Simulation summary

compound & space group & theory & orbital-resolved DOS at E$_{F}$ for La 5d (eV⁻¹ per La atom) & orbital-resolved DOS at E$_{F}$ for La 4f (eV⁻¹ per La atom) & orbital-resolved DOS at E$_{F}$ for Cu 3d (eV⁻¹ per Cu atom) & orbital-resolved DOS at E$_{F}$ for Ir 5d (eV⁻¹ per Ir atom) & orbital-resolved DOS at E$_{F}$ for O 2p (eV⁻¹ per O atom) \\
\hline
double perovskite La$_{2}$CuIrO$_{6}$ & P$\bar{1}$ & r2SCAN+U & 0.009 & 0.005 & 0.015 & 0.35 & 0.037 \\